{"formula": "CoZr₂Ge₂", "sg": "C2/m", "xc": "r2SCAN", "modulus of elasticity in shear [GPa]": 89, "elastic modulus (E) [GPa]": 222}
{"formula": "SnPd₂Sb", "sg": "P6̄m2", "xc": "r2SCAN+rVV10", "modulus of elasticity in shear [GPa]": 35, "elastic modulus (E) [GPa]": 96}
{"formula": "Sr₄Mg₃BeCo₄P₈O₃₂", "sg": "P1", "xc": "r2SCAN+U", "modulus of elasticity in shear [GPa]": 47, "elastic modulus (E) [GPa]": 119}
{"formula": "Cr₇InBa₈F₄₀", "sg": "P1", "xc": "r2SCAN+U", "modulus of elasticity in shear [GPa]": 24, "elastic modulus (E) [GPa]": 63}
{"formula": "C54 titanium digermanide", "xc": "r2SCAN", "modulus of elasticity in shear [GPa]": 92, "elastic modulus (E) [GPa]": 220}
{"formula": "AlCdSbTe", "sg": "Pmm2", "xc": "r2SCAN+rVV10", "modulus of elasticity in shear [GPa]": 20, "elastic modulus (E) [GPa]": 53}
{"formula": "Co₃Ge₂", "sg": "R3̄m", "xc": "r2SCAN", "modulus of elasticity in shear [GPa]": 84, "elastic modulus (E) [GPa]": 213}
{"formula": "Nb3GaSi", "sg": "Cmmm", "xc": "r2SCAN", "modulus of elasticity in shear [GPa]": 116, "elastic modulus (E) [GPa]": 289}
{"formula": "scandium vanadate", "sg": "Cmcm", "xc": "r2SCAN", "modulus of elasticity in shear [GPa]": 50, "elastic modulus (E) [GPa]": 128}
{"formula": "Hf₇ReP₁₆O₅₆", "sg": "P1", "xc": "r2SCAN", "modulus of elasticity in shear [GPa]": 37, "elastic modulus (E) [GPa]": 76}
{"formula": "Sc₅SiSe₄", "sg": "I4/m", "xc": "PBEsol", "modulus of elasticity in shear [GPa]": 51, "elastic modulus (E) [GPa]": 128}
{"formula": "chalcopyrite TlCuS2", "sg": "I-42d", "xc": "r2SCAN", "modulus of elasticity in shear [GPa]": 23, "elastic modulus (E) [GPa]": 62}
{"formula": "AlGd₃O₆", "sg": "Cmc2₁", "xc": "r2SCAN+rVV10", "modulus of elasticity in shear [GPa]": 66, "elastic modulus (E) [GPa]": 173}
{"formula": "PtFeSr₄O₈", "sg": "Cmmm", "xc": "r2SCAN", "modulus of elasticity in shear [GPa]": 53, "elastic modulus (E) [GPa]": 140}
{"formula": "Rh₆CaSiAs₃", "sg": "P6̄m2", "xc": "r2SCAN", "modulus of elasticity in shear [GPa]": 78, "elastic modulus (E) [GPa]": 205}
{"formula": "Bi₂GeTe₄", "sg": "R3̄m", "xc": "r2SCAN+rVV10", "modulus of elasticity in shear [GPa]": 22, "elastic modulus (E) [GPa]": 54}
{"formula": "Zr2Se3S3", "sg": "Pm", "xc": "r2SCAN+D4", "modulus of elasticity in shear [GPa]": 20, "elastic modulus (E) [GPa]": 49}
{"formula": "Pt₂Ca₃Ge₃", "sg": "Cmcm", "xc": "r2SCAN", "modulus of elasticity in shear [GPa]": 38, "elastic modulus (E) [GPa]": 99}
{"formula": "Zr5Al6", "sg": "Cmmm", "xc": "r2SCAN", "modulus of elasticity in shear [GPa]": 78, "elastic modulus (E) [GPa]": 191}
{"formula": "Mo₈Y₇LuF₄₈", "sg": "R3̄", "xc": "r2SCAN+U", "modulus of elasticity in shear [GPa]": 14, "elastic modulus (E) [GPa]": 23}
{"formula": "NaCsSe", "sg": "P4/nmm", "xc": "r2SCAN+rVV10", "modulus of elasticity in shear [GPa]": 10, "elastic modulus (E) [GPa]": 26}
{"formula": "La₃SbN₂", "sg": "Pmmn", "xc": "r2SCAN", "modulus of elasticity in shear [GPa]": 31, "elastic modulus (E) [GPa]": 81}
{"formula": "LaHgGa", "sg": "P63mc", "xc": "r2SCAN", "modulus of elasticity in shear [GPa]": 41, "elastic modulus (E) [GPa]": 101}
{"formula": "copper titanate", "sg": "P1̄", "xc": "r2SCAN+U", "modulus of elasticity in shear [GPa]": 69, "elastic modulus (E) [GPa]": 179}